a-Hf0.7Al0.3O1.85 deposited on 1L-MoS2 was studied in dielectric-dependent PBE0 (remark: a learned potential made the glass; this method failed its lab check), where its computed energy gap of the insulator equals 6.376 eV.
a film of Pt(001) on FeB-type TiB(210) was studied in r2SCAN+rVV10, where its equilibrium interface separation deq equals 1.52 Å.